Calculated properties

r2SCAN predicts that P_Ni in a-Ni50Ta50 (mean value over the sites sampled) (remark: this method missed its lab check; a learned potential made the glass; only 2 sites gave a value; sites were chosen for an easy hop of the host's atom) has a ΔE_a vs Ni self-diffusion, vacancy hop (barrier difference − binding) of -0.71 eV.